DFT results

ordered In0.5Ga0.5N [I-42d], (001) biaxial strain, ε∥ = +1%, ε⊥ = 0; r2SCAN meta-GGA; E_strain 2.717 meV atom⁻¹; average of the two in-plane principal stresses (tension taken as positive) 3.487 GPa
LaRu2Si2N [I4/mmm], -3% axial strain in the [110] direction; PET-OMat-S (machine-learned potential); E_strain 7.701 meV atom⁻¹; applied uniaxial stress (σ > 0 for tension) -5.064 GPa
KYS2 [R-3m], (11-20) biaxial strain, ε∥ = +2%, ε⊥ = 0; r2SCAN+D3(BJ)-ATM; E_strain 7.080 meV atom⁻¹; average of the two in-plane principal stresses (tension taken as positive) 2.121 GPa
aluminum niobate [I4_1md], sheared by +1.5% between the [001] and [100] axes; TM; E_strain 0.753 meV atom⁻¹; τ 1.484 GPa
Na2PtSe2 [Cmc2_1], uniaxial ε_[010] = +2.4%, ε⊥ = 0; GGA-PBEsol; E_strain 1.762 meV atom⁻¹; applied uniaxial stress (σ > 0 for tension) 1.019 GPa
rubidium hexafluorotantalate [Fm-3m], uniaxial ε_[001] = +2%, ε⊥ = 0; r2SCAN meta-GGA; E_strain 1.024 meV atom⁻¹; applied uniaxial stress (σ > 0 for tension) 0.578 GPa
Zn2Cd4SeTe5 [P3m1], -3% biaxial strain parallel to (0001); r2SCAN meta-GGA; E_strain 15.02 meV atom⁻¹; average of the two in-plane principal stresses (tension taken as positive) -2.595 GPa
ZnHgTe2 [P3m1], -1.5% biaxial strain in the (11-20) plane; SevenNet-l3i5 (machine-learned potential); E_strain 2.731 meV atom⁻¹; average of the two in-plane principal stresses (tension taken as positive) -0.862 GPa
potassium niobate [Amm2], -2.4% biaxial strain parallel to (001); GGA-PBEsol; E_strain 16.25 meV atom⁻¹; average of the two in-plane principal stresses (tension taken as positive) -8.608 GPa
MgSnO3 [P21/m], -2.4% uniaxial strain along [010]; GGA-PBEsol; E_strain 5.105 meV atom⁻¹; applied uniaxial stress (σ > 0 for tension) -5.239 GPa
ZnGa4P4S [R3m], +0.5% biaxial strain in the (11-20) plane; GGA-PBEsol; E_strain 0.549 meV atom⁻¹; average of the two in-plane principal stresses (tension taken as positive) 0.876 GPa
Mg2Zn2S3Te [Amm2], -2.4% uniaxial strain along [010]; r2SCAN+D3(BJ); E_strain 2.975 meV atom⁻¹; applied uniaxial stress (σ > 0 for tension) -1.741 GPa
GaAs [P42/mnm], +3.6% biaxial strain in the (001) plane; AM05; E_strain 22.34 meV atom⁻¹; average of the two in-plane principal stresses (tension taken as positive) 3.954 GPa
AgTlSe2 [R-3m], -1.2% biaxial strain parallel to (11-20); PET-MAD-S 1.6 (machine-learned potential); E_strain 1.626 meV atom⁻¹; average of the two in-plane principal stresses (tension taken as positive) -0.966 GPa
Cu4Ni2Sn3Sb3 [R32], +3% biaxial strain parallel to (11-20); DFT-LDA (remark: doubtful); E_strain 15.06 meV atom⁻¹
KRbLaYTe4 [P2/m], (001) biaxial strain, ε∥ = +1.6%, ε⊥ = 0; PET-OMat-S (machine-learned potential); E_strain 3.798 meV atom⁻¹; average of the two in-plane principal stresses (tension taken as positive) 0.941 GPa
MgBi4O8 [P-1], +1% biaxial strain parallel to (001); r2SCAN+D3(BJ)-ATM; E_strain 1.608 meV atom⁻¹; average of the two in-plane principal stresses (tension taken as positive) 1.687 GPa
Y2SSe2 [Immm], -1.5% biaxial strain parallel to (100); r2SCAN meta-GGA; E_strain 5.296 meV atom⁻¹; average of the two in-plane principal stresses (tension taken as positive) -2.042 GPa
SrAg2S2 [I4_1/amd], +1% axial strain in the [110] direction; r2SCAN meta-GGA; E_strain 0.251 meV atom⁻¹; applied uniaxial stress (σ > 0 for tension) 0.337 GPa
α-quartz germanium dioxide [P3_121], uniaxial ε_[1-100] = +1.6%, ε⊥ = 0; rigid-ion Morse (force field); E_strain 0.688 meV atom⁻¹; applied uniaxial stress (σ > 0 for tension) 0.863 GPa
chalcopyrite copper aluminum disulfide, +2% axial strain in the [001] direction; PBEsol+D3(BJ)+U; E_strain 1.238 meV atom⁻¹; applied uniaxial stress (σ > 0 for tension) 1.181 GPa
LaPtSn [P-6m2], -2.4% biaxial strain in the (11-20) plane; r2SCAN+rVV10 (remark: doubtful); E_strain 9.072 meV atom⁻¹
Cd4Zn3S6Se [R3m], +1% biaxial strain parallel to (0001); SevenNet-l3i5 (machine-learned potential); E_strain 1.364 meV atom⁻¹; average of the two in-plane principal stresses (tension taken as positive) 0.901 GPa
HgP2 [Pna2_1], +1.5% axial strain in the [001] direction; r2SCAN meta-GGA; E_strain 1.073 meV atom⁻¹; applied uniaxial stress (σ > 0 for tension) 1.004 GPa